VRh (space group Cmmm)
functional: PBEsol
compression modulus: 256 GPa

trigonal RuHfI6 (space group P-31m), (0001)-plane biaxial strain: +0.75%
functional: r²SCAN+D3(BJ)
remark: without LO-TO splitting
highest-frequency Γ mode without LO–TO splitting: 198 1/cm

monoclinic tungsten diarsenide (space group C2/m), (010)-plane biaxial strain: +2.4%
functional: PET-OMat-S (machine-learned potential)
atomic volume: 17.9 Å3/atom

GaBNP (space group P3m1), at 4 GPa
functional: r²SCANh
computed E_g^dir: 1.442 eV

tetragonal RhIrCr2 (space group P4/mmm)
functional: HSE06
remark: doubtful: the cell and its end members may not have kept one structure
alloy formation enthalpy from the P4/mmm parent compounds CrRh and CrIr: -7.804 meV per atom

cubic ZnBe3Se4 (space group P-43m), under 8 GPa
functional: PBEsol
remark: without LO-TO splitting
highest-frequency Γ mode without LO–TO splitting: 612 1/cm

rhombohedral Al4Hf3B2 (space group R32)
functional: HISS
computed E_gap: 0.00 eV

rhombohedral SnBaK2I6 (space group R3), ε_[11-20] = +0.8%, uniaxial
functional: PBEsol
atomic volume: 47.2 Å3/atom

orthorhombic In3Nb2HfTi6 (space group Cmmm), (001)-plane biaxial strain: +2.4%
functional: PET-OMat-S (machine-learned potential)
min. optical phonon freq. at Γ (imag. as negative): 39.84 1/cm

tetragonal Ba4Se3Te (space group I4/mmm)
functional: r²SCAN
remark: without LO-TO splitting
highest-frequency Γ mode without LO–TO splitting: 130 1/cm

rhombohedral Al2CaAs2 (space group R-3m)
functional: PBEsol
formation energy from the elements: -0.66 eV atom⁻¹

tetragonal Al2CuSc (space group P4/mmm)
functional: PET-OMat-S (machine-learned potential)
remark: without LO-TO splitting
highest-frequency Γ mode without LO–TO splitting: 342 1/cm